Task: estimate the r2SCAN+D3(BJ)-ATM result for a (010) slab of Al₂O₃ (alumina) [No. 15] (11.5 Å film).
Answer: ionization potential 7.3 eV

Task: estimate the PBEsol result for Mg₃S₂Se [No. 71].
Answer: formation energy -1.4 eV per atom

Task: estimate the r2SCAN+D3(BJ) result for LiC12 [P6/mmm].
Answer: formation energy -0.1 eV per atom

Task: estimate the rMS-RPBEl result for the (110) surface of CaMgAuIn [C2/m] (8.2 Å film).
Answer: work function 3.7 eV

Q: What does HSE06 give for a (11-20) slab of ordered In₀.₇₅Ga₀.₂₅Te [No. 166] (8.6 Å film)?
A: The theoretical band gap is 0.0 eV.

Q: What does HSE06 give for the (110) surface of RbSb2 [C2/m] (4.0 Å film) (remark: doubtful: the k-mesh, or the interpolation on it, may be too coarse)?
A: The theoretical band gap is 0.2 eV.

Task: estimate the r2SCAN result for a neutral K interstitial in Rb4KF5 [Immm] (30-atom cell, from the pure elements).
Answer: formation energy 3.1 eV

Task: estimate the Stillinger-Weber (force field) result for ordered Cd₀.₄Hg₀.₂Zn₀.₄S [No. 8].
Answer: bulk modulus 71 GPa

Task: estimate the LDA result for a neutral H interstitial in SnPtS4 [P-3m1] (36-atom cell, from the pure elements) (remark: doubtful: it includes the strain energy of another functional's geometry).
Answer: formation energy 0.4 eV

Q: What does LDA give for a (101) slab of Ti₂La₃N₆ [No. 139] (7.7 Å film)?
A: The density of states within about 0.2 eV of the Fermi level is 0.291 states/eV per atom.

Task: estimate the r2SCAN+SOC result for MoZr₃C₂N₂ [No. 8].
Answer: theoretical band gap 0.0 eV

Q: What does r2SCAN give for a neutral indium-on-tin antisite defect (In_Sn) (5-fold site) in Sn₃InRh₄La₂ [No. 115] (30-atom cell)?
A: The mean outward shift of the defect site's first shell of neighbours is 0.039 Å and the largest shift of a host atom is 0.048 Å.

Q: What does PBEsol give for Ga₂HgS₂Se₂ [No. 1]?
A: The theoretical widest gap near the Fermi level is 1.209 eV and the theoretical gap between filled and empty levels is 1.209 eV.

Q: What does PBEsol give for CuCo₃ [No. 156]?
A: The lattice constant a is 2.460 Å and the lattice constant c is 24.29 Å.

Task: estimate the MS-PBEl result for neutral interstitial nitrogen (Nᵢ) in Al₂Zn₄Ca [No. 139] (28-atom cell).
Answer: density of states within about 0.4 eV of the Fermi level 0.326 states/eV per atom

Task: estimate the r2SCAN result for an indium atom occupying a mercury lattice site (In_Hg) (site 3 of 3) in Hg₃SSe₂ [No. 9] (1 in 18).
Answer: lattice constant a 7.485 Å, lattice constant b 12.97 Å, lattice constant c 7.486 Å, mean distance from the doped site to its 4 nearest neighbours 2.597 Å and change in volume per atom 0.806 %